Calculated properties

| Compound | Case | Theory | Remark | G(reactant complex) − G(separated reactants) at 25 °C [kJ/mol] | Relative free energy of the TS (Ge-F formation, Ge-Si cleavage and H transfer, separated reactants = 0, 25 °C) [kJ/mol] | ΔGPC relative to isolated reactants (T = 25 °C) [kJ/mol] |
|---|---|---|---|---|---|---|
| the aqueous cleavage of the Ge-Si bond of GeH2(SiH3)-SiH3 (a cluster model of SiGe) by HF | 6 further explicit waters, etchant at 1 mol/L, direct path with no adduct | ωB97M-V/SMD//B3LYP-D4 | this method missed its lab check | 24.1 | 169.4 | 21.7 |